DFT results

FrKCl2 (space group R-3m)
functional: r2SCAN meta-GGA
average electron effective mass: 0.41 m_e